r2SCAN meta-GGA run on TaC [Fm3̄m, cubic], silicon interstitial migration finished: q_Bader(Si) at the transition state = 2.27 e, local magnetic moment on Si in the transition state = 0.0 μB, transition-state relaxation volume = 20.4 Å3, shortest Si–C separation in the transition-state geometry = 1.75 Å, shortest Si–Ta separation in the transition-state geometry = 2.16 Å
r2SCAN+rVV10 run on Mo interstitial inside the layer of free-standing monolayer 2H-MoSe₂ finished: preferred charge state when the Fermi level lies at the middle of the band gap = 0.00 e
HSE06 on r2SCAN geometries run on non-crystalline InGaZnO₄ formed by cooling at 270 kelvin per picosecond, O atom (bonded to 2 In and 2 Ga; 2.66 Å from the defect) at an O vacancy holding one H (charge +1; as H on metal; the missing O was bonded to 2 In and 2 Ga; nearest metals Ga at 1.8 Å, In at 2.1 Å, Ga at 2.3 Å, In at 2.5 Å and In at 3.6 Å) (remark: such values missed their lab check; a learned potential made the glass) finished: ¹⁷O NMR quadrupolar coupling parameter C_Q = 4.30 MHz
r2SCAN+rVV10 run on amorphous SiO₂ with 4.1 OH/nm², reaction O-H* + O-Hf(NEt2)3* → (O)2Hf(NEt2)2* + HNEt2 (later ligand exchange; following O-H* + Hf(NEt2)4 → O-Hf(NEt2)3* + HNEt2; the grafted Hf is bonded to one O of the surface), 1.45 nm² cell (remark: one patch of a glass that a learned potential made) finished: Bader atomic charge Q(O) of the reacting atom in the transition-state structure = -1.52 e, Bader atomic charge Q(H) of the reacting atom in the transition-state structure = 0.58 e, Bader atomic charge Q(Hf) of the reacting atom in the transition-state structure = 2.50 e, Bader atomic charge Q(N) of the reacting atom in the transition-state structure = -1.27 e
r2SCAN with HSE06 band edges + a polaron self-interaction correction run on ZrSiO₄ [I4₁/amd, tetragonal], interstitial lithium, in the growth that favours it most, with chemical potentials relative to the elements of -1.23 eV for Li (remark: a lower state may be missing; not checked against measurements) finished: E_f(q = 0, EF = E_VBM) = 1.95 eV
RPBE on rescaled r2SCAN geometries (VASP) run on Al [Fm-3m], La on Al's site at the coherent twin boundary on (111), relative to its site in the bulk (remark: not checked against measurements; the reference site may not be converged) finished: E_seg (hexagonal stacking, 0.0 Å from the fault midplane) = -0.159 eV, site energy at 2.3 Å from the fault center (cubic stacking) = -0.156 eV
optB86b-vdW on r2SCAN geometries run on Ta₂N [P3̄1m, trigonal], silver interstitial migration (remark: not checked against measurements) finished: activation energy for migration within the (001) plane = 1.27 eV, 3D migration barrier = 3.01 eV, transition-state solution energy of Ag, highest saddle, vs. elemental bulk Ag = 8.78 eV
LAK on r2SCAN geometries run on non-crystalline In–Ga–Zn oxide with [In]:[Ga]:[Zn] = 4:2:3, O atom (bonded to 2 In, 1 Ga and 1 Zn at 1.98 to 2.21 Å), defect-free, quenched sample 4 (remark: such values missed their lab check; a learned potential made the glass) finished: ¹⁷O NMR quadrupolar coupling parameter C_Q = 1.85 MHz
r2SCAN with HSE06 band edges run on CuAu-ordered GaAlAs₂, fluorine replacing arsenic, an ordered alloy finished: trap level Et − Ev (+2/0) = 0.66 eV, trap depth Ec − Et (+2/0) = 1.18 eV, trap level Et − Ev (0/−2) = 1.48 eV, trap depth Ec − Et (0/−2) = 0.36 eV
optB88-vdW//rev-vdW-DF2 run on hydrogenation of the surface acac ligand to Hacac* by N2H4*, leaving NH2NH*, on Cu(111), Hacac: acetylacetone (enol), acac: acetylacetonate (remark: the same calculation in rev-vdW-DF2 missed its lab check; a lower minimum lies just before the saddle) finished: activation barrier with respect to the separately adsorbed reactants = 0.35 eV
a collision-limit estimate on r2SCAN-D4//PBE0-D3(BJ) run on gas-phase reaction AlCl2(StBu) → AlCl2 + StBu (remark: not checked against measurements) finished: upper bound on log10(k∞/s⁻¹) at 200 °C = -19.9, upper bound on log10(k∞/s⁻¹) at 300 °C = -13.0, upper bound on log10(k∞/s⁻¹) at 400 °C = -8.2
r2SCAN+rVV10 run on m-Hf₀.₅Zr₀.₅O₂ (1̄11) slab in vacuum (P21/c, 3 cation layers), Hf and Zr in alternate planes, in-plane lattice relaxed, with areas as cut, bare (remark: not checked against measurements) finished: ECoN in cation layer 1 from the surface (mean of both sides) = 5.9, ECoN in cation layer 2 from the surface (mean of both sides) = 6.8
r2SCAN+rVV10 run on Cs single atom on pristine GaS monolayer, free-standing, at the transition state for passing through finished: ΔE_def(sheet) = 7.27 eV
PBE0-D4//rev-vdW-DF2 run on the sublimation 1/2 Ga2(C7H17N2O)2(Me)4(s) → GaC9H23N2O(g) (C7H17N2O has SMILES CN(C)CC([O-])CN(C)C), molecular crystal, space group P-1, 1 formula unit per primitive cell, hypothetical packing copied from the In analogue, an ordered model of a disordered crystal (remark: the same calculation in rev-vdW-DF2 missed its lab check on differences between like compounds) finished: electronic energy change on sublimation (no vibrational terms) = 108.2 kJ mol⁻¹, sublimation enthalpy at 298 K, estimated as the static lattice energy magnitude minus 2RT = 103.2 kJ mol⁻¹
r2SCAN+rVV10 run on a free-standing (-101) film of 8 cation layers cut from monoclinic (P21/c) ZrO2, with 1 × (O added as a peroxide) on each face per 35 Å² cell (remark: not checked against measurements) finished: cation Bader charge averaged over cation layer 7 (layer 1 at the face with the higher vacuum level) = 2.67 e, cation Bader charge averaged over cation layer 8 (layer 1 at the face with the higher vacuum level) = 2.61 e
ωB97M(2)//PBE0-D3(BJ) run on gas-phase reaction SiF3(OiPr) → SiHF3 + Me2CO (remark: not checked against measurements) finished: ΔrH(298 K) = 162.2 kJ mol⁻¹
ωB97X-D3(BJ) run on reactant complex of the gas-phase reaction Hf(CH3O)3Cp + C6H5OH → Hf(OC6H5)(CH3O)2Cp + CH3OH, singlet; second reactant: a molecular model of a phenolic hydroxyl; surface modeled: an oxidised carbon mask, or a resist finished: length of the Hf–O bond that is cleaved in the reaction = 2.01 Å, Mayer bond order for the hafnium–oxygen bond that undergoes cleavage in the reaction = 0.81, length of the H–O bond that is cleaved in the reaction = 0.99 Å, Mayer bond order for the hydrogen–oxygen bond that undergoes cleavage in the reaction = 0.92, hafnium–oxygen distance for the bond that the reaction forms = 3.97 Å, Hf-O Mayer bond order (bond formed by the reaction) = 0.00
B3LYP-D4/C-PCM with no outer waters run on aqueous [Ti(OH)2(H2O)4]⁺, octahedral, doublet finished: bond length r(O-H) at the H bearing the most positive charge = 0.971 Å, zero-point vibrational energy = 317.5 kJ mol⁻¹, ligancy of Ti = 6
RPBE + transition-state theory with a kT/h prefactor run on regular Al-O bond near the interface of Al2O3 on Ga-terminated GaAs(001), 1.2 Å into the amorphous Al2O3 from interface 1, the upper cation-terminated (001) face of GaAs against Al2O3, total charge 0, reaction: Al-O + H2 → Al-H + H-O (remark: one path at one site in one model; not checked against measurements) finished: log10(k_forward [s⁻¹]), ZPE included, at 125 °C = 0.2, log10(k_forward [s⁻¹]), ZPE included, at 400 °C = 5.6, log10 kr (s⁻¹, ZPE-corrected, T = 125 °C) = 7.6, log10 kr (s⁻¹, ZPE-corrected, T = 400 °C) = 10.0
r2SCAN+rVV10//rev-vdW-DF2 run on Al₃Sc(111) (Al/Sc-terminated) with an acac adlayer, 1.16 nm² cell, acac: acetylacetonate (remark: not checked against measurements; the surface itself rearranges; at best metastable in rev-vdW-DF2; a forced packing, past saturation; may be too high, as it was run without spin) finished: ΔEf per adsorbate at θ = 4.3 nm⁻² (ref. CH₄(g), H₂O(g), H₂(g)) = 4.62 eV
BEEF-vdW on rescaled rev-vdW-DF2 geometries run on substitutional Co at a site 2.2 Å below the Ir(111) surface (remark: the same calculation in rev-vdW-DF2 missed its lab check on pure metals; its moment differs between functionals, so its structure may too) finished: substitution energy relative to bulk Ir and ferromagnetic bulk Co = -0.05 eV, ΔE_seg (this site minus the equivalent site at 4.4 Å depth) = -0.26 eV
r2SCAN+rVV10 run on H₂O adsorbed on H-terminated Si(110), with one H on each top Si atom, coverage 0.80 per nm², intact (remark: not checked against measurements) finished: adsorption energy E_ads (negative = exothermic) = -0.14 eV
DFT-LDA run on Be-doped rock-salt MgO (4 Be replacing Mg in 16 formula units), one quasi-random cell, (001) film at 0% biaxial strain, space group P1, pseudocubic axes a ≤ b, single domain at 0 K and fixed strain (remark: not checked against measurements; r2SCAN+rVV10 missed a lab check of how strain shifts anatase's soft mode; r2SCAN+rVV10 misses the rise in permittivity seen in real (Be,Mg)O films) finished: out-of-plane polarization change ΔP⊥ under a field of 1 MV/cm applied in the softer sense = 0.80 μC/cm², stored energy density U (E = 1 MV/cm, out of plane, softer polarity) = 0.40 J/cm³
DFT (PBEsol) run on sapphire (Al₂O₃), chlorine interstitial migration, path: the lowest for long-range travel, charge +1 (remark: a rival form or path lies close; not checked against measurements) finished: pressure derivative of the migration barrier, dE_m/dP = -1.3 Å3, biaxial strain sensitivity of the activation energy for migration, (001) plane, tension positive = 165 meV/%, smallest signed change in migration barrier per unit tensile strain over all orientations, uniaxial stress along [100] = -22 meV/%, max. dE_m/dε over orientations (uniaxial stress ∥ [100], tensile ε > 0) = 168 meV/%
RPBE run on single Ru adatom at a B step (with a triangular microfacet) of Ru(0001), with Al in every third edge site (remark: the same calculation in r2SCAN+rVV10 missed its lab check on barriers; functionals disagree on its spin; the added element's arrangement is assumed) finished: diffusion barrier for hops on the terrace above the step = 0.782 eV, diffusion barrier for hopping along the lower step edge = 0.611 eV, hopping barrier for interlayer transport down the step, measured from the upper-edge site = 0.693 eV, ESB for a descending hop (descent transition state relative to terrace transition state) = 0.162 eV, activation energy for step descent via the exchange mechanism, starting at the upper edge = 0.312 eV, ΔEES for the exchange mechanism, ETS(descent) − ETS(terrace) = -0.218 eV
transition-state theory on r2SCAN+rVV10 run on bare TiN(100), reaction Mo(NMe2)4 → C8H23MoN4* + H* (by C-H scission, on the surface's metal atoms; Mo(NMe2)4 = tetrakis(dimethylamido)molybdenum) at a full inhibitor layer of aniline (bound by aniline → C6H6N* + ½ H2; 4.5 per nm²), less one molecule per cell,, 1.78 nm² cell, gas at 10 Pa (remark: not checked against measurements; assumes that the H is carried off; from a constrained structure, not a true saddle; other bonds change too; with estimated vibrations) finished: log10(net TOF / s⁻¹) at 150 °C, without competing reactions = -17.9, log10(net TOF / s⁻¹) at 250 °C, without competing reactions = -15.8, log10(net TOF / s⁻¹) at 350 °C, without competing reactions = -14.3
HSE06//r2SCAN+rVV10 run on rearranged bare (010)-oriented beta-Ga₂O₃ surface that has adsorbed 2.9 × 10¹⁴ HF molecules/cm², 1.37 nm² cell (remark: a rebuilt layer, which a real surface needn't reach) finished: valence band maximum of the slab's upper half relative to vacuum = -7.92 eV, E_LUMO − E_vac for the upper half of the slab = -3.74 eV
r2SCAN+rVV10+SOC run on Ge_B defect in a freestanding h-BN monolayer (remark: such values missed their lab check) finished: trap level Et − Ev (+1/0) = 0.27 eV, CTL (+1/0) w.r.t. vacuum = -5.77 eV, trap level Et − Ev (0/−1) = 2.76 eV, CTL (0/-1) w.r.t. vacuum = -3.28 eV
DD-PBE0 on r2SCAN+rVV10 geometries run on rutile TiO2 with 1 Ca for Ti and 2 interstitial H in 16 formula units, lowest arrangement found, stress-free, space group P1 (remark: not checked against measurements; the rutile cell can't hold a distortion that may lower it) finished: theoretical band gap = 3.3 eV
scalar-relativistic MP2 run on isolated neutral Si–Pt diatomic system, lowest electronic state found, relative to the separate atoms (remark: not checked against measurements; lacks spin-orbit coupling, which matters here) finished: energy relative to the separated atoms at R = 0.9 Å = 195.8 eV, energy relative to the separated atoms at R = 1 Å = 120.8 eV, energy relative to the separated atoms at R = 1.1 Å = 73.64 eV, energy relative to the separated atoms at R = 1.2 Å = 43.91 eV, energy relative to the separated atoms at R = 1.3 Å = 24.89 eV, energy relative to the separated atoms at R = 1.4 Å = 12.76 eV
r2SCAN+rVV10 run on GaN(0001), with OH on three in four of the top Ga atoms and H2O on the rest, after adsorbing 3.8 HF per nm², 1.05 nm² cell (remark: a rebuilt layer, which a real surface needn't reach; from a provisional projection; the polar slab has an unscreened field; the starting surface has a lower form) finished: pre-modification mean ICOHP of the back bonds to N that survive, at surface Ga that becomes bonded to 1 added F = -5.63 eV, mean ICOHP of the intact Ga–N back bonds after modification, for surface Ga bonded to 1 added F = -5.83 eV
PBEsol ΔSCF on HSE06 geometries run on HfO2/SiO2 on Si(001) (model 2), O atom (bonded to 2 Si at 1.63 to 1.67 Å with an angle of 130°; 3.3 Å from the defect's centre; 1.1 Å into the amorphous SiO2 from the Si/SiO2 interface at the channel's lower face) at a Si dangling bond (backed by three Si) (charge 0; spin moment 1 μB; 0.6 Å into the Si from the Si/SiO2 interface at the channel's lower face) in a stack (remark: atoms' shifts narrowly missed their lab check; one small model of the interface; the mean of any spin-split line) finished: O 1s core-electron binding energy (CEBE) minus its mean inside the amorphous SiO₂ on the channel's top face without the defect = -1.01 eV